CoTa$_{6}$C$_{3}$S$_{6}$ (space group C2/m) | DFT-r2SCAN | theoretical density 9.50 g/cm^3 | cohesive energy of the solid 6.80 eV atom⁻¹ | electronic DOS g(E$_{F}$) 0.26 per eV per atom